Compound, Symmetry, System, Theory, Remark, Result
P segregated at the Σ9 (221)[1-10] symmetric tilt grain boundary in bcc Mo, -, one solute atom per 0.89 nm², r²SCAN, not checked against measurements, free-surface segregation energy from a substitutional site in bulk Mo (negative if bound) (solute at its most stable site on either fracture surface) -2.80 eV
amorphous TiO2 with 4.1 OH/nm², -, "reaction O-H* + Ru(cymene)(chd) → O-Ru(chd)(cymene·H)* (Ru(cymene)(chd) = (1,3-cyclohexadiene)(p-cymene)ruthenium), 1.46 nm² cell", r²SCAN+rVV10, not checked against measurements; one patch of a glass that a learned potential made, reaction energy (from the separated reactants to the adsorbed products) -0.91 eV
O vacancy in a stack of orthorhombic Hf0.5Zr0.5O2 between W(001) electrodes, -, "6.8 Å from the electrode's outer plane at interface 1, in the orthorhombic Hf0.5Zr0.5O2, at a site bonded to 2 Hf + 1 Zr, 7.5×10¹³ per cm²", HSE06, one site in one model; not checked against measurements, formation energy at the electrode's Fermi level (against O2 molecules) 6.31 eV; scavenging energy to move this site's O into the electrode (negative if favourable) (between the electrode's inner atoms) 6.36 eV; energy to move this site's O to the nearer interface (negative if favourable) 1.64 eV
InGaZnO4 (amorphous), -, "Zn atom (bonded to 5 O; 3.91 Å from the defect) at an O vacancy holding one H (charge +1; as H on metal; the missing O was bonded to 2 In and 1 Ga; nearest metals Ga at 1.8 Å, In at 2.2 Å, In at 3.0 Å, Ga at 3.7 Å and Ga at 3.7 Å)", r²SCAN, such values missed their lab check; a learned potential made the glass, quadrupole coupling C_Q of ⁶⁷Zn 14.9 MHz; field-gradient asymmetry η 0.69
bare Ru(0001), -, "Cl atom (in Cl3W; bonded to W, and to Ru of the surface; one of 2 alike) of reacted WCl5 (split into Cl3W (on Ru) and 2 × Cl (on Ru)), coverage 0.99 per nm²", RPBE ΔSCF on r²SCAN+rVV10 geometries, not checked against measurements; other products may be lower, "core-level Cl 2p3/2 binding-energy shift (relative to Cl bonded to H in gaseous HCl, after adding the adsorbate-free surface's work function) -3.83 eV"
MgO(100) (initially clean) + 8.5 HBr(ads) per nm², -, 1.41 nm² cell, r²SCAN+rVV10, "a rebuilt layer, which a real surface needn't reach; from a provisional projection", mean ICOHP of the intact back bonds to O before the modification (surface Mg bonded to 1 Br of the added atoms) -1.37 eV; mean ICOHP of the intact back bonds to O after the modification (surface Mg bonded to 1 Br of the added atoms) -1.29 eV
adlayer of Cp on Si-terminated IrSi(011) (axes b < a < c), -, 1.57 nm² cell, r²SCAN+rVV10//rev-vdW-DF2, "not checked against measurements; at best metastable in rev-vdW-DF2; a forced packing, past saturation", "mean formation energy per adsorbate (5.7 per nm², against CH4(g) and H2(g)) 6.79 eV"
layered h-AlN (constrained flat) with 18.8 cat.% Ca and charge-compensating nitrogen vacancies (6.25% of N sites), -, "stress-free, one quasi-random Al39Ca9N45 cell", r²SCAN+rVV10, -, mean Bader charge of Al 2.50 e; mean Bader charge of Ca 1.39 e; mean Bader charge of N -2.44 e
"model SiOCH: methylated a-SiO2, 2.8 Si-CH3 nm⁻², 1.4 OH nm⁻²", -, "reaction OH* + triazole → C2H2N3* + H2O (triazole = 1,2,4-triazole), 1.45 nm² cell, gas at 10 Pa", transition-state theory on ωB97M-V//r²SCAN+rVV10, r2SCAN+rVV10 missed its lab check on sticking probabilities; one patch of a glass that a learned potential made; the slab may have a lower form, Arrhenius activation energy of the reaction from the adsorbed state (250 °C) 1.42 eV; log10 of the rate constant of the reaction from the adsorbed state in s⁻¹ (250 °C) -1.6; log10 of the reverse rate constant in s⁻¹ (250 °C) 8.7; log10 of the reaction probability per collision (250 °C) -10.3
"Si2Cl6/PtSi(011), Si-terminated, axes b < a < c", -, -, detailed balance with unit sticking on optB88-vdW//rev-vdW-DF2, the same calculation in rev-vdW-DF2 missed its lab check on binding energies, log10 of the desorption rate constant in s⁻¹ (200 °C) 10.4; log10 of the desorption rate constant in s⁻¹ (300 °C) 11.4; log10 of the desorption rate constant in s⁻¹ (400 °C) 12.1
gas-phase reaction HfCp2Cl2 + SiH3NHSiH3 → Hf(N(SiH3)2)Cp2Cl + HCl, -, second reactant: a molecular model of an imide bridge; surface modeled: silicon nitride, transition-state theory with Eckart tunneling on PBE0-D3(BJ)//ωB97X-D3(BJ), not checked against measurements, "log10 of the rate constant in cm³ molecule⁻¹ s⁻¹ (100 °C, high-pressure limit) -25.1; log10 of the rate constant in cm³ molecule⁻¹ s⁻¹ (200 °C, high-pressure limit) -23.3; log10 of the rate constant in cm³ molecule⁻¹ s⁻¹ (300 °C, high-pressure limit) -22.1; log10 of the rate constant in cm³ molecule⁻¹ s⁻¹ (400 °C, high-pressure limit) -21.2"
amorphous In-Ga-Zn oxide (In:Ga:Zn = 2:3:1), -, "O atom (neighbours Ga at 1.88 Å (which has 4 O), Zn at 2.12 Å (4 O), In at 2.19 Å (5 O), In at 2.25 Å (4 O); 3.18 Å from the defect) at an O vacancy (charge +1; the missing O was bonded to 2 In and 1 Ga; nearest metals In at 2.3 Å, In at 2.4 Å, Ga at 2.9 Å, In at 3.0 Å and Zn at 3.4 Å)", HSE06 on r²SCAN geometries, a learned potential made the glass; it may ionize in a larger cell; this form is never the stable one in HSE06, net s spin on the atom (in its PAW sphere) 0.012 electrons; net p spin on the atom (in its PAW sphere) 0.053 electrons
intermediate in the aqueous cleavage of the Ge-S bond of Ge(OH)3-SGeH3 (a cluster model of sulfur-passivated germanium) by OH⁻, -, "3 further explicit waters, etchant at 1 mol/L, associative path; at this point: adduct", B3LYP-D4/C-PCM, -, Ge-S distance (bond to the leaving group) 2.287 Å
"Mg_Si in TaSi2(10-12) (Si termination, depth 1.9 Å)", -, -, RPBE on rescaled rev-vdW-DF2 geometries, the same calculation in rev-vdW-DF2 missed its lab check on pure metals, "substitution energy (Mg taken from solid Mg, Si returned to solid Si) 2.03 eV; segregation energy (from the like site 4.2 Å deep, negative if this site is favored) 0.46 eV"
amorphous indium zinc oxide with an atomic In:Zn ratio of 1:1, -, "In atom (bonded to 6 O; 3.18 Å from the defect) at an O vacancy holding two H (charge +2; as one H on metal and a hydroxyl; the missing O was bonded to 2 In and 1 Zn; nearest metals Zn at 1.9 Å, In at 2.0 Å, In at 2.3 Å, In at 3.2 Å and In at 3.4 Å)", r²SCAN, "not checked against measurements; a learned potential made the glass; without the cell's charged background, about 0.2 eV higher per unit of positive charge; with the core hole its sign may differ", initial-state In 1s binding-energy shift (relative to its element's mean in the defect-free film) 0.22 eV; initial-state In 1s binding-energy shift (relative to the same atom without the defect) 0.43 eV
amorphous HfO2 with 6.7 OH/nm², -, "reaction O-H* + RuCpEt(CO)2 → O-RuEt(CO)2* + CpH (RuCpEt(CO)2 = dicarbonyl(cyclopentadienyl)(ethyl)ruthenium), 1.19 nm² cell", optB88-vdW//r²SCAN+rVV10, r2SCAN+rVV10 missed its lab check on barriers; a higher saddle may lie on the way; one patch of a glass that a learned potential made, activation barrier (from the adsorbed state) 1.40 eV; transition-state energy (relative to the separated reactants) 0.25 eV
clean TiN (100) facet, -, "tricarbonyl(trimethylenemethane)ruthenium adsorbed on a full inhibitor layer of trichloro(propyl)silane (bound by Si(nPr)Cl3 → SiC3H7Cl2* + Cl*; 1.7 per nm²), less one molecule per cell,, 1.78 nm² cell, gas at 10 Pa", transition-state theory on optB88-vdW//r²SCAN+rVV10, not checked against measurements; its electronic state is in doubt; with estimated vibrations, "log10 of the equilibrium fractional coverage by the intact molecule, ignoring reactions (250 °C) -2.5"
reaction Al(acac)(CH3)* → Al(CH3)* + acac* on Rh(211), -, acac: acetylacetonate, rev-vdW-DF2, DFT didn't follow the whole path, Al-O distance in the transition state (breaking bond) 1.98 Å; magnitude of the transition state's imaginary frequency (rigid slab) 50 cm-1; net Bader charge on the adsorbate in the transition state 0.53 e; zero-point correction to the forward barrier -0.03 eV
gaseous Ru(allyl)2(CO)2, -, -, PBE0-D3(BJ), -, dipole moment 2.26 D; HOMO energy -6.83 eV; calculated HOMO-LUMO gap 6.25 eV; zero-point energy 421.6 kJ/mol; standard entropy at 298 K 446 J/(mol K); harmonic wavenumber of the strongest infrared band 2075 cm-1
Ir(CH3C(O)CHC(CH2)O)(CO)2* → Ir(CO)2* + CH3C(O)CHC(CH2)O* on the Al/Ir-terminated IrAl(110) surface, -, -, harmonic transition-state theory on optB88-vdW//rev-vdW-DF2, the same calculation in rev-vdW-DF2 missed its lab check on barriers, "log10 of the forward rate constant in s⁻¹ (200 °C) 3.4; log10 of the forward rate constant in s⁻¹ (300 °C) 5.3; log10 of the forward rate constant in s⁻¹ (400 °C) 6.6; log10 of the backward rate constant in s⁻¹ (300 °C, per site at unit coverages) 0.5"
indium monoantimonide-I, -, "Co replacing In (Co_In), with the pure elements as reservoirs", r²SCAN+rVV10 with HSE06 band edges, an unsure finite-size correction; not checked against measurements, formation energy with Fermi level in mid gap 1.70 eV; most stable charge with Fermi level in mid gap -1 e
gaseous Ru(MeCp)H, -, name: hydrido(methylcyclopentadienyl)ruthenium, ωB97X-D3(BJ), -, zero-point energy 3.242 eV
"diamond(100)-(2×1), with one H on each dimer atom", -, -, HSE06 ΔSCF on r²SCAN+rVV10 geometries, -, "core-level C 1s binding energy (interior line, about 3 Å deep, from the vacuum level, calibrated to one measured line) 288.33 eV"
sapphire (aluminum(III) oxide), -, "Zr–C complex (Zr_Al–C_O), charge -1, C1 symmetry, local vibrational mode: the 2nd highest of 2", RPBE at r²SCAN's lattice, "its lab check passed, but had no case like this; may lie within the host's longitudinal optical band", harmonic wavenumber 913 cm-1
"bilayer-stepped 4H-SiC(0001), otherwise H-saturated", -, "reaction SiH4(g) → SiH3* + H* (dissociative adsorption) at two neighbouring atoms of a step's edge (bare C and bare C), 2.62 nm² cell", transition-state theory on r²SCAN+rVV10, this method missed its lab check on barriers; a spin crossing wasn't calculated; its electronic state is in doubt, "log10 of the rate of crossing the barrier in s⁻¹ (from the gas at 1 Torr, per free site, 1100 °C) 4.2; log10 of the rate of crossing the barrier in s⁻¹ (from the gas at 1 Torr, per free site, 1350 °C) 4.4; log10 of the rate of crossing the barrier in s⁻¹ (from the gas at 1 Torr, per free site, 1600 °C) 4.5"
germanium, "Fd-3m, #227", "1/2[1-10](111) slip, in the shuffle set, with 2×10²⁰ free holes per cm³", HSE06 on r²SCAN geometries, not checked against measurements; the cell has little or no gap, unstable stacking fault energy (also relaxed sideways) 1526 mJ/m²
gas-phase dissociative ionization e⁻ + c-C4H7F → C4H6F⁺ (SMILES F[C]1CCC1) + H + 2 e⁻, -, parent molecule: fluorocyclobutane, r²SCAN-D4//ωB97X-D3(BJ), -, thermochemical threshold energy at 0 K 11.06 eV
2H-MoSe2, P63/mmc, F on Se's site, r²SCAN+rVV10 with HSE06 band edges, a charge may not be stable; this method missed its lab check, transition level above valence band (0/-1) 1.39 eV; transition level below conduction band (0/-1) 0.01 eV
HfZrO4, Pc, "Mg on Hf's site, polar orthorhombic phase, Hf and Zr in alternate (001) planes, charge -1, spin 1/2, about C1 symmetry, nucleus: O with 2 Hf at 2.03 to 2.21 Å and 1 Zr at 2.17 Å, 2.6 Å from the atom with the most spin", HSE06, -, net p spin on the atom (in its PAW sphere) 0.062 electrons
amorphous 2:1:2 indium-gallium-zinc oxide, -, "In atom (bonded to 6 O at 2.12 to 2.24 Å), defect-free, quenched sample 3", LAK on r²SCAN geometries, "such values missed their lab check, which had only other elements; a learned potential made the glass", quadrupole coupling C_Q of ¹¹⁵In -176 MHz
tetragonal (P42/nmc) ZrO2, -, "clamped to the polar phase's (011) plane at -3% biaxial strain, in its own lowest orientation", HSE06 on r²SCAN+rVV10 geometries, not checked against measurements, calculated band gap 5.67 eV
transition state of the first step in aqueous-phase Ge-O cleavage of the GeO2 model compound Ge(OH)2F-OGe(OH)3 by H2O, -, "3 further explicit waters, in pure water, associative path; at this point: Ge-O forms", ωB97M-V/SMD//B3LYP-D4, -, Ge-O Wiberg bond order (bond to the leaving group) 0.76; intrinsic atomic orbital charge on the central Ge 1.83 e; intrinsic atomic orbital charge on the leaving O -0.93 e; Ge-O Wiberg bond order (forming bond) 0.09